* Ir6VHf in Fm-3m: r²SCAN mass density 19.64 g/cm3, mean nearest-neighbour distance 2.744 Å, unit-cell edge length a 7.761 Å, mean V-site bond distance (CN = 12) 2.744 Å
* Al5IrCo4 in P4/mmm: r²SCAN mass density 7.930 g/cm3, mean nearest-neighbour distance 2.471 Å, unit-cell edge length a 2.883 Å, c 14.18 Å, mean Ir-site bond distance (CN = 12) 2.672 Å
* ZrS5 in Cmcm: r2SCAN+D3(BJ) mass density 3.136 g/cm3, mean nearest-neighbour distance 2.305 Å, unit-cell edge length a 3.504 Å, b-axis lattice constant 13.14 Å, c 11.57 Å, mean Zr-site bond distance (CN = 8) 2.596 Å
* Ga2Al4As3Bi3 in P3m1: r²SCAN mass density 5.567 g/cm3, mean nearest-neighbour distance 2.557 Å, unit-cell edge length a 4.255 Å, c 20.91 Å, mean Bi-site bond distance (CN = 4) 2.689 Å